formula; space group; theory; diffusion Monte Carlo cohesive energy [eV per atom]
monoclinic BSe2; P21/c; diffusion Monte Carlo on cohesion (with LDA's fixed nodes); 3.952
C3N4; P63/m; diffusion Monte Carlo on cohesion (with LDA's fixed nodes); 5.49
monoclinic Ba(SCN)2; C2/c; diffusion Monte Carlo on cohesion (with LDA's fixed nodes); 5.21
triclinic LiBeBO3; P-1; diffusion Monte Carlo on cohesion (with LDA's fixed nodes); 5.975
monoclinic SrZrSi2O7; P21/c; diffusion Monte Carlo on cohesion (with LDA's fixed nodes); 6.636
monoclinic BaBOF3; P21/c; diffusion Monte Carlo on cohesion (with LDA's fixed nodes); 5.76
Ca4As2S; I-42d; diffusion Monte Carlo on cohesion (with LDA's fixed nodes); 3.86
triclinic Si2C2H3Cl5; P-1; diffusion Monte Carlo on cohesion (with LDA's fixed nodes); 4.07
tetragonal Be2SeS; P-4m2; diffusion Monte Carlo on cohesion (with LDA's fixed nodes); 4.17
monoclinic RbKSiO3; C2/m; diffusion Monte Carlo on cohesion (with LDA's fixed nodes); 4.93
T2-MgAl2C2; P-3m1; diffusion Monte Carlo on cohesion (with LDA's fixed nodes); 4.94
hexagonal Sr(OH)Cl; P63mc; diffusion Monte Carlo on cohesion (with LDA's fixed nodes); 4.41
Ruddlesden-Popper Ba3Zr2S7; I4/mmm; diffusion Monte Carlo on cohesion (with LDA's fixed nodes); 5.40
orthorhombic Sr3MgO4; Amm2; diffusion Monte Carlo on cohesion (with LDA's fixed nodes); 4.99
monoclinic ZrSi2O6; C2/c; diffusion Monte Carlo on cohesion (with LDA's fixed nodes); 6.82
K-phase YSiO2N; C2/c; diffusion Monte Carlo on cohesion (with LDA's fixed nodes); 6.754
orthorhombic LiMgN; Pnma; diffusion Monte Carlo on cohesion (with LDA's fixed nodes); 3.41
monoclinic Mg7Al22O40; Cm; diffusion Monte Carlo on cohesion (with LDA's fixed nodes); 6.19
tetragonal SrHI; P4/nmm; diffusion Monte Carlo on cohesion (with LDA's fixed nodes); 3.18
B6P; R-3m; diffusion Monte Carlo on cohesion (with LDA's fixed nodes); 5.96
orthorhombic SiTe; Cmc21; diffusion Monte Carlo on cohesion (with LDA's fixed nodes); 3.64
monoclinic NaSi; C2/c; diffusion Monte Carlo on cohesion (with LDA's fixed nodes); 2.90
Ba3(BO3)As; P63/mmc; diffusion Monte Carlo on cohesion (with LDA's fixed nodes); 5.48
triclinic ScSe5; P-1; diffusion Monte Carlo on cohesion (with LDA's fixed nodes); 3.41